Simulation summary

formula & case & functional & remark & Mo 3d5/2 XPS peak position on a Fermi-referenced binding-energy scale calibrated with one measured line [eV] & Mo 3d5/2 core-level shift with respect to the substrate line [eV] \\
\hline
bare Mo(110) surface & Mo atom (in C5MoO5; bonded to 5 C, and to 2 Mo of the surface) of the adsorbed product of the step Mo(CO)6 → Mo(CO)5* + CO*, areal coverage of 0.89 per square nanometer & RPBE ΔSCF on r2SCAN+rVV10 geometries & its lab check passed, but had no case like this; the product may have lower forms; less sure for a transition metal in a compound & 227.80 & -0.10 \\